Relaxed structures from a DFT study of interstitial Cu at the As core of the 30° Shockley partial in AlAs (F-43m)

They can include metastable forms and reference structures, such as a clean host or a free molecule. Learned potentials proposed many of the starting structures, and made any amorphous part.

The defect in the dipole's cell (Al288As288Cu, charge -1), relaxed in r2SCAN:
577
Lattice="21.4726 -19.6914 0.9582 20.3661 19.6914 -0.876 0 0 16.0645" pbc="T T T"
As 12.509 9.411 -0.382
Al 14.845 10.224 -0.256
Al 28.772 10.242 -0.307
As 17.216 6.138 -0.211
As 24.19 6.136 -0.176
Al 19.541 6.953 -0.174
Al 26.502 6.951 -0.229
As 19.514 9.41 -0.186
As 26.468 9.406 -0.23
Al 21.836 10.228 -0.179
As 14.872 12.688 -0.229
Al 17.205 13.506 -0.151
Al 24.155 13.508 -0.167
Al 24.265 3.681 -0.121
As 21.838 12.686 -0.14
As 17.262 15.965 -0.06
As 24.179 15.965 -0.085
Al 15.231 0.426 0.041
Al 22.105 0.406 0.027
Al 19.592 16.803 -0.034
As 17.622 -3.7 0.207
Al 26.909 -2.862 0.221
Al 12.995 -2.946 0.295
As 29.341 -6.952 0.38
As 31.691 -3.598 0.369
Al 10.749 -6.317 0.473
Al 31.67 -6.083 0.471
As 10.764 -3.909 0.477
As 8.402 -7.01 0.604
Al 6.119 -2.883 0.738
Al 34.047 -2.82 0.828
As 6.174 -0.42 0.941
Al 3.924 0.433 0.991
As 41.228 -0.425 1.074
Al 38.946 0.412 1.134
As 34.211 -0.375 1.228
As 4.231 2.884 1.22
Al 6.604 3.654 1.3
As 6.655 6.127 1.382
Al 34.543 3.748 1.484
As 34.585 6.197 1.525
Al 8.999 6.923 1.545
As 11.443 2.808 1.645
As 32.235 3.022 1.637
Al 11.344 10.262 1.604
As 13.706 6.135 1.7
Al 29.955 7.008 1.66
As 29.94 9.45 1.681
As 9.601 -0.636 1.775
Al 13.761 3.674 1.778
Al 27.725 3.684 1.829
As 20.712 6.138 1.84
As 27.663 6.144 1.773
Al 16.036 6.952 1.785
Al 23.029 6.954 1.832
As 16.021 9.413 1.764
As 22.997 9.41 1.824
Al 18.35 10.229 1.821
Al 25.313 10.228 1.786
As 25.307 12.682 1.823
As 30.08 -0.429 1.919
As 18.467 2.866 1.884
As 25.421 2.86 1.894
Al 20.783 3.683 1.898
As 18.362 12.688 1.858
Al 20.686 13.51 1.878
Al 23.047 16.807 1.944
As 23.263 -0.42 2.046
Al 11.782 0.392 2.033
Al 18.634 0.416 2.035
Al 25.567 0.405 2.007
As 20.728 15.968 1.964
As 16.349 -0.425 2.062
As 18.745 -16.816 2.213
Al 21.061 -15.984 2.177
As 21.087 -3.692 2.186
Al 16.453 -2.879 2.204
Al 23.404 -2.875 2.184
As 21.137 -13.523 2.25
Al 16.527 -12.693 2.313
Al 23.462 -12.703 2.26
As 16.533 -10.236 2.341
As 23.489 -10.242 2.283
Al 18.847 -9.423 2.289
Al 25.819 -9.433 2.329
As 18.827 -6.965 2.274
As 25.812 -6.97 2.296
Al 14.189 -6.182 2.342
Al 21.144 -6.15 2.252
As 14.168 -3.726 2.289
As 28.098 -3.689 2.269
Al 30.421 -2.831 2.306
Al 32.213 0.67 2.304
Al 28.141 -6.148 2.364
Al 9.587 -3.024 2.435
As 30.494 -10.284 2.462
Al 11.906 -9.483 2.458
As 11.905 -7.051 2.475
As 32.838 -6.949 2.51
Al 7.251 -6.186 2.631
Al 35.182 -6.161 2.728
As 7.26 -3.74 2.702
As 35.236 -3.7 2.818
Al 37.591 -2.888 2.917
Al 7.541 0.343 2.901
As 2.776 -0.421 2.969
Al 0.507 0.423 3.029
As 37.809 -0.433 3.129
Al 35.511 0.369 3.225
As 7.829 2.793 3.292
As 35.66 2.852 3.451
Al 10.194 3.579 3.605
As 10.183 6.071 3.577
Al 33.43 7.009 3.553
As 12.513 9.418 3.635
Al 31.143 3.83 3.678
As 31.102 6.263 3.668
Al 12.508 6.94 3.686
Al 28.779 10.253 3.704
As 14.963 2.863 3.819
As 28.888 2.863 3.826
As 17.219 6.142 3.807
As 24.192 6.138 3.839
Al 19.543 6.955 3.842
Al 26.503 6.964 3.784
As 19.519 9.412 3.83
As 26.472 9.418 3.784
Al 14.848 10.234 3.761
Al 21.84 10.232 3.837
As 14.87 12.7 3.791
Al 24.163 13.515 3.845
As 21.947 2.86 3.918
Al 17.282 3.685 3.874
Al 24.256 3.681 3.894
As 21.846 12.689 3.873
Al 17.205 13.512 3.87
As 24.2 15.971 3.919
As 26.694 -0.42 4.046
Al 15.157 0.413 4.035
Al 22.085 0.405 4.037
Al 28.997 0.385 3.965
As 17.259 15.972 3.968
Al 19.593 16.806 3.99
As 12.885 -0.437 4.076
As 19.781 -0.414 4.059
As 22.209 -16.808 4.176
Al 17.595 -15.997 4.237
Al 24.546 -15.981 4.189
As 17.604 -3.69 4.221
As 24.58 -3.696 4.213
Al 19.91 -2.87 4.18
Al 26.901 -2.868 4.246
As 17.668 -13.531 4.305
As 24.623 -13.519 4.267
Al 19.983 -12.708 4.268
Al 26.965 -12.723 4.337
As 26.997 -10.251 4.347
As 20.003 -10.245 4.294
Al 22.324 -9.428 4.29
As 15.35 -6.968 4.35
As 22.31 -6.968 4.268
Al 24.634 -6.154 4.29
Al 17.658 -6.148 4.281
Al 12.974 -2.896 4.271
Al 15.37 -9.422 4.358
Al 29.331 -9.43 4.446
As 29.345 -6.95 4.395
As 31.704 -3.591 4.381
As 13.062 -10.237 4.465
Al 10.729 -6.21 4.469
Al 31.675 -6.081 4.485
As 10.714 -3.777 4.458
As 8.408 -6.995 4.615
Al 6.144 -2.865 4.744
Al 34.082 -2.853 4.832
As 6.235 -0.405 4.867
Al 32.279 0.669 4.893
Al 3.97 0.427 4.955
As 41.214 -0.421 5.118
Al 38.918 0.409 5.179
As 4.247 2.88 5.221
As 34.413 -0.446 5.267
Al 6.625 3.639 5.293
As 6.663 6.119 5.383
Al 34.565 3.754 5.481
As 34.594 6.202 5.535
Al 9.002 6.926 5.552
Al 11.345 10.263 5.62
As 9.458 -0.552 5.747
As 11.434 2.814 5.673
As 32.277 3 5.657
As 13.706 6.138 5.718
Al 29.951 7.031 5.692
As 29.936 9.475 5.706
Al 13.746 3.674 5.792
Al 27.716 3.694 5.818
As 27.661 6.155 5.786
Al 16.036 6.955 5.8
Al 23.029 6.955 5.848
As 16.025 9.416 5.778
As 22.999 9.411 5.841
Al 18.354 10.231 5.835
Al 25.314 10.233 5.803
As 25.308 12.686 5.838
As 18.461 2.865 5.902
As 25.414 2.864 5.905
Al 20.778 3.68 5.916
As 20.712 6.137 5.857
As 18.373 12.69 5.872
Al 20.698 13.515 5.892
As 30.276 -0.363 5.963
Al 11.63 0.365 6.041
Al 18.597 0.411 6.048
Al 25.532 0.407 6.032
As 20.753 15.973 5.976
Al 23.079 16.812 5.953
As 16.292 -0.41 6.079
As 23.235 -0.422 6.061
As 18.74 -16.818 6.231
Al 21.06 -15.988 6.195
As 21.079 -3.692 6.199
Al 16.419 -2.866 6.214
Al 23.395 -2.876 6.2
As 21.139 -13.525 6.268
Al 16.533 -12.687 6.327
Al 23.464 -12.704 6.277
As 23.494 -10.241 6.299
Al 18.847 -9.421 6.305
Al 25.824 -9.427 6.342
As 18.824 -6.963 6.287
As 25.823 -6.962 6.31
Al 21.139 -6.149 6.267
As 14.122 -3.691 6.298
As 28.125 -3.669 6.282
Al 30.452 -2.795 6.319
As 16.535 -10.233 6.353
Al 14.17 -6.147 6.354
Al 28.153 -6.134 6.379
Al 9.539 -2.853 6.442
As 30.496 -10.283 6.475
Al 11.887 -9.416 6.478
As 11.865 -6.963 6.496
As 32.837 -6.947 6.528
Al 7.249 -6.173 6.639
As 7.263 -3.735 6.71
Al 35.18 -6.159 6.755
As 35.225 -3.698 6.86
Al 37.578 -2.88 6.944
Al 7.543 0.379 6.872
As 2.863 -0.415 6.978
Al 0.572 0.417 7.04
As 37.759 -0.422 7.182
Al 35.462 0.433 7.308
As 7.804 2.826 7.316
As 35.661 2.892 7.476
Al 10.168 3.605 7.599
As 10.177 6.09 7.594
Al 33.427 7.004 7.557
Al 31.12 3.765 7.668
As 31.111 6.216 7.671
Al 12.506 6.942 7.702
As 12.515 9.419 7.652
Al 28.776 10.275 7.724
As 14.948 2.864 7.836
As 28.853 2.887 7.831
As 17.215 6.14 7.824
Al 26.503 6.964 7.803
As 19.519 9.413 7.847
As 26.474 9.422 7.802
Al 14.85 10.23 7.777
As 14.878 12.693 7.805
Al 29.029 0.437 7.913
As 21.949 2.861 7.935
Al 17.271 3.682 7.889
Al 24.26 3.684 7.911
As 24.192 6.141 7.857
Al 19.54 6.955 7.858
Al 21.841 10.235 7.853
As 21.851 12.694 7.892
Al 17.212 13.51 7.882
Al 24.17 13.522 7.863
As 24.216 15.981 7.943
As 26.729 -0.411 8.029
As 17.275 15.968 7.974
Al 19.61 16.804 7.999
As 12.791 -0.423 8.113
As 19.77 -0.416 8.066
Al 15.089 0.414 8.064
Al 22.075 0.405 8.053
As 22.225 -16.81 8.186
Al 24.561 -15.988 8.193
As 17.592 -3.691 8.223
As 24.587 -3.692 8.223
Al 19.901 -2.872 8.191
Al 17.605 -15.99 8.258
As 17.672 -13.526 8.32
As 24.63 -13.525 8.28
Al 19.987 -12.706 8.284
Al 26.969 -12.722 8.338
As 20.007 -10.243 8.307
Al 22.328 -9.427 8.304
As 22.315 -6.966 8.279
Al 24.639 -6.151 8.303
Al 17.651 -6.148 8.29
Al 12.929 -2.873 8.295
Al 26.91 -2.861 8.253
As 26.998 -10.251 8.357
Al 15.365 -9.422 8.366
As 15.342 -6.967 8.35
As 29.343 -6.953 8.411
As 31.692 -3.599 8.401
As 13.054 -10.234 8.46
Al 29.332 -9.431 8.46
Al 10.689 -6.11 8.504
Al 31.672 -6.084 8.504
As 10.631 -3.648 8.512
As 8.397 -6.971 8.636
Al 6.171 -2.875 8.758
Al 34.047 -2.821 8.861
As 6.362 -0.416 8.895
Al 4.063 0.417 8.985
As 41.256 -0.425 9.114
Al 38.966 0.411 9.172
As 4.252 2.879 9.239
As 34.208 -0.377 9.262
Al 6.606 3.683 9.302
As 6.657 6.15 9.399
Al 34.544 3.748 9.51
As 34.586 6.197 9.544
Al 9.001 6.935 9.573
Al 11.346 10.265 9.637
As 11.393 2.821 9.68
As 32.235 3.023 9.667
As 13.696 6.125 9.738
Al 29.955 7.02 9.689
As 29.937 9.466 9.709
Al 13.727 3.657 9.805
As 27.664 6.15 9.802
Al 16.028 6.947 9.817
As 16.021 9.41 9.797
Al 25.314 10.236 9.82
As 30.079 -0.43 9.949
As 18.457 2.864 9.915
As 25.422 2.862 9.923
Al 20.776 3.68 9.93
Al 27.725 3.689 9.859
As 20.71 6.137 9.873
Al 23.028 6.956 9.864
As 22.998 9.413 9.857
Al 18.35 10.229 9.852
As 18.37 12.69 9.89
As 25.31 12.691 9.86
Al 20.695 13.515 9.908
Al 18.595 0.411 10.05
Al 25.568 0.406 10.032
As 20.751 15.975 9.996
Al 23.078 16.814 9.972
As 16.293 -0.421 10.076
As 23.263 -0.421 10.06
Al 11.52 0.382 10.058
As 18.756 -16.817 10.244
Al 21.074 -15.989 10.207
As 21.084 -3.693 10.205
Al 16.418 -2.874 10.218
Al 23.402 -2.876 10.21
As 21.144 -13.527 10.282
Al 16.529 -12.693 10.34
Al 23.469 -12.708 10.29
As 23.493 -10.245 10.314
Al 18.848 -9.423 10.317
As 18.827 -6.964 10.294
As 25.814 -6.972 10.325
Al 21.144 -6.151 10.278
As 14.122 -3.706 10.292
As 28.099 -3.69 10.3
Al 30.422 -2.831 10.337
Al 32.21 0.67 10.334
As 16.535 -10.237 10.359
Al 25.822 -9.435 10.356
Al 14.168 -6.16 10.356
Al 28.143 -6.149 10.395
As 30.497 -10.275 10.494
Al 11.885 -9.421 10.473
As 11.86 -6.967 10.482
As 32.841 -6.946 10.544
Al 9.557 -2.847 10.626
Al 7.252 -6.168 10.668
Al 35.185 -6.159 10.761
As 7.269 -3.725 10.75
As 35.24 -3.698 10.85
Al 37.595 -2.888 10.947
As 2.876 -0.411 10.982
Al 7.485 0.413 10.962
Al 0.575 0.415 11.052
As 37.81 -0.433 11.156
As 9.655 -0.516 11.265
Al 35.512 0.37 11.253
As 7.762 2.861 11.326
As 35.663 2.852 11.478
Al 10.138 3.588 11.625
As 10.17 6.078 11.615
Al 33.43 7.005 11.565
Al 31.143 3.829 11.707
As 31.101 6.263 11.694
Al 12.498 6.934 11.72
As 12.511 9.414 11.669
Al 28.777 10.247 11.738
As 17.212 6.134 11.84
Al 26.503 6.962 11.815
As 26.47 9.416 11.817
Al 14.845 10.231 11.793
As 14.87 12.698 11.823
As 14.944 2.853 11.855
As 21.95 2.859 11.946
As 28.888 2.862 11.855
Al 17.271 3.678 11.901
Al 24.259 3.681 11.923
As 24.192 6.138 11.87
Al 19.538 6.951 11.873
As 19.516 9.409 11.862
Al 21.838 10.23 11.869
As 21.845 12.689 11.908
Al 17.205 13.511 11.9
Al 24.163 13.516 11.882
Al 28.996 0.384 11.994
As 17.262 15.972 11.997
As 24.2 15.974 11.966
Al 19.597 16.807 12.015
As 12.842 -0.451 12.141
As 19.799 -0.422 12.052
As 26.693 -0.421 12.073
Al 15.165 0.412 12.079
Al 22.102 0.405 12.052
As 22.224 -16.812 12.206
Al 24.56 -15.99 12.212
As 17.605 -3.695 12.222
As 24.58 -3.698 12.24
Al 19.916 -2.878 12.201
Al 17.599 -15.998 12.266
As 17.67 -13.532 12.333
As 24.629 -13.525 12.297
Al 19.985 -12.71 12.296
As 20.005 -10.247 12.321
Al 22.326 -9.43 12.319
As 15.358 -6.979 12.345
As 22.311 -6.969 12.294
Al 17.666 -6.154 12.301
Al 24.636 -6.157 12.32
Al 12.946 -2.94 12.299
Al 26.902 -2.868 12.275
Al 26.965 -12.714 12.361
As 26.996 -10.245 12.378
Al 15.374 -9.436 12.375
As 29.345 -6.948 12.428
As 31.704 -3.59 12.413
As 13.062 -10.24 12.455
Al 29.332 -9.427 12.48
Al 10.721 -6.219 12.538
Al 31.675 -6.08 12.518
As 10.686 -3.786 12.585
As 8.401 -7.001 12.654
Al 6.148 -2.875 12.783
Al 34.082 -2.852 12.862
As 6.279 -0.411 12.948
Al 32.276 0.67 12.923
Al 4.001 0.423 13.029
As 41.228 -0.419 13.124
Al 38.927 0.41 13.198
As 34.411 -0.443 13.295
As 4.237 2.882 13.266
Al 6.591 3.686 13.329
As 6.651 6.151 13.425
Al 34.565 3.753 13.506
As 34.592 6.201 13.553
Al 8.998 6.931 13.591
As 11.377 2.771 13.698
As 32.276 3.001 13.687
Al 29.95 7.016 13.723
As 29.937 9.457 13.735
Al 11.343 10.264 13.652
Al 13.715 3.635 13.826
Al 27.716 3.688 13.848
As 13.687 6.107 13.752
As 27.658 6.147 13.816
Al 16.021 6.937 13.833
As 16.016 9.401 13.81
Al 25.309 10.221 13.837
As 18.472 2.872 13.93
As 25.414 2.86 13.936
Al 20.792 3.686 13.946
As 20.712 6.139 13.888
Al 23.031 6.952 13.879
As 22.994 9.407 13.873
Al 18.345 10.222 13.867
As 18.364 12.682 13.904
As 25.297 12.673 13.876
Al 20.688 13.509 13.924
Cu 14.171 -1.303 14.023
As 30.273 -0.363 13.994
As 20.737 15.968 14.009
Al 23.057 16.81 13.99
As 16.437 -0.39 14.104
As 23.239 -0.424 14.086
Al 11.53 0.33 14.115
Al 18.741 0.438 14.069
Al 25.535 0.404 14.061
Al 21.065 -15.989 14.223
As 21.084 -3.695 14.223
Al 16.492 -2.899 14.248
Al 23.4 -2.878 14.228
As 18.743 -16.817 14.261
As 21.14 -13.526 14.298
Al 23.466 -12.706 14.306
As 23.493 -10.242 14.331
Al 18.848 -9.425 14.332
As 18.827 -6.966 14.312
As 25.821 -6.963 14.344
Al 21.144 -6.153 14.296
As 14.169 -3.769 14.335
As 28.123 -3.668 14.314
Al 16.533 -12.691 14.353
As 16.535 -10.236 14.378
Al 25.824 -9.429 14.377
Al 14.201 -6.254 14.374
Al 28.152 -6.134 14.412
Al 30.451 -2.794 14.35
As 30.494 -10.279 14.512
Al 11.905 -9.49 14.491
As 11.901 -7.055 14.499
As 32.836 -6.947 14.56
Al 7.24 -6.207 14.682
Al 9.547 -3.033 14.651
Al 35.178 -6.159 14.785
As 7.229 -3.766 14.768
As 35.224 -3.697 14.89
Al 37.576 -2.879 14.971
As 2.822 -0.416 15.007
Al 7.331 0.413 15.031
Al 0.541 0.42 15.063
As 37.758 -0.419 15.201
As 9.517 -0.634 15.265
Al 35.46 0.436 15.334
As 7.767 2.842 15.347
As 35.657 2.896 15.507
Al 10.156 3.579 15.647
As 10.17 6.069 15.63
Al 33.433 6.979 15.589
Al 31.119 3.758 15.7
As 31.111 6.207 15.703
Al 12.499 6.932 15.734
Al 29.027 0.434 15.947
As 14.961 2.859 15.861
As 28.852 2.883 15.863
Al 17.284 3.683 15.922
As 21.955 2.86 15.967
As 12.95 -0.463 16.093
As 19.807 -0.42 16.114
As 26.725 -0.412 16.064
As 22.213 -16.809 16.224
Al 24.548 -15.983 16.236
Al 19.928 -2.878 16.226
Al 17.602 -15.988 16.288
As 24.624 -13.521 16.316
Al 19.984 -12.705 16.314
As 20.004 -10.242 16.34
Al 22.325 -9.426 16.336
As 22.312 -6.965 16.313
Al 17.671 -6.16 16.324
Al 24.637 -6.151 16.336
As 24.585 -3.691 16.256
As 17.668 -13.523 16.353
Al 26.963 -12.721 16.388
As 26.995 -10.25 16.399
Al 15.374 -9.444 16.401
As 15.362 -6.985 16.394
As 13.066 -10.267 16.492
Al 29.329 -9.43 16.497
